compound  symmetry  case  method  hole deformation potential Ξ_h [eV]
Cu2GaAlTe4  I-4  -  strained cells' levels (r²SCAN, without spin-orbit coupling)  1.8
sodium dihydrogen phosphide  C2/c  -  strained cells' levels (r²SCAN, without spin-orbit coupling)  0.7
Bi4Se3S3  Pmc21  -  strained cells' levels (r²SCAN, without spin-orbit coupling)  1.7
Bi3AsSe3  P2_1/m  -  strained cells' levels (r²SCAN, without spin-orbit coupling)  2.4
wurtzite lanthanum nitride  -  -  strained cells' levels (r²SCAN, without spin-orbit coupling)  0.6
BaNb8O14  Pbam  -  strained cells' levels (r²SCAN, without spin-orbit coupling)  1.1
bismuth diselenide  C2/m  -  strained cells' levels (r²SCAN, without spin-orbit coupling)  2.1
IrSbTe  P2_13  temperature: 600, bands: hse06, carriers: holes, doping: 19  strained cells' levels (r²SCAN, without spin-orbit coupling)  1.5
Li2InAlTe4  I-4  -  strained cells' levels (r²SCAN, without spin-orbit coupling)  1.0
CaGeSe2  R-3m  temperature: 900, bands: hse06, carriers: holes, doping: 19  strained cells' levels (r²SCAN, without spin-orbit coupling)  2.1
TlKBr4  Pnna  -  strained cells' levels (r²SCAN, without spin-orbit coupling)  1.0
Mg2GeS4  Pnma  -  strained cells' levels (r²SCAN, without spin-orbit coupling)  1.9
pyroxene-type GaBiO3  -  -  strained cells' levels (r²SCAN, without spin-orbit coupling)  1.5
Ca3Ga2P4  C2/c  -  strained cells' levels (r²SCAN, without spin-orbit coupling)  1.8
wurtzstannite copper cadmium germanium sulfide  -  -  strained cells' levels (r²SCAN, without spin-orbit coupling)  1.7
AGGS  P1  -  strained cells' levels (r²SCAN, without spin-orbit coupling)  1.9
InZn2AgS4  Pmn2_1  temperature: 900, bands: hse06, carriers: holes, doping: 19  strained cells' levels (r²SCAN, without spin-orbit coupling)  2.1
In4S3  Pnnm  temperature: 300, bands: hse06, carriers: holes, doping: 19  strained cells' levels (r²SCAN, without spin-orbit coupling)  2.7
BeAg2GeO4  Pc  temperature: 300, bands: hse06, carriers: holes, doping: 19  strained cells' levels (r²SCAN, without spin-orbit coupling)  2.3
tungsten sulfoselenide  P-3m1  -  strained cells' levels (r²SCAN, without spin-orbit coupling)  4.0
CdAg2GeS4  Pna2_1  -  strained cells' levels (r²SCAN, without spin-orbit coupling)  2.3
InZnAsTe  R3m  -  strained cells' levels (r²SCAN, without spin-orbit coupling)  2.2
IrTe6I3  R-3c  temperature: 600, bands: hse06, carriers: holes, doping: 19  strained cells' levels (r²SCAN, without spin-orbit coupling)  1.6
magnesium cyanamide  R-3m  -  strained cells' levels (r²SCAN, without spin-orbit coupling)  2.3